Computed values

r²SCAN gives KCsSb2O4 in C2, #5 a volume of 22.7 Å³/atom.